[r²SCAN] cubic Cu in Fm-3m, substitutional Co-Mn pair (both on Cu sites), 108-site supercell, 2.56 Å apart, on lattice sites 2.53 Å apart, sharing 4 host neighbours, parallel moments (remark: not checked against measurements; a lower filling of the d orbitals may be missing): energy of another magnetic state above this one (with antiparallel moments) = 0.050 eV